First-principles data

NbSiSb (P4/nmm), (100) surface plane, 9.1 Å film by TASK → density of states within about 0.2 eV of the Fermi level 0.460 states/eV per atom
Rh₂CsAs₂ (I4/mmm) by vdW-DF → density of states within about 0.2 eV of the Fermi level 0.349 states/eV per atom
HfMoGe (Pnma), (100) surface, 7.0 Å film by HSE12s → density of states within about 0.2 eV of the Fermi level 0.563 states/eV per atom
Ti₄SiC₂S (P6̄m2), (112̄0) surface plane, 7.7 Å film by HSE06 → density of states within about 0.2 eV of the Fermi level 0.371 states/eV per atom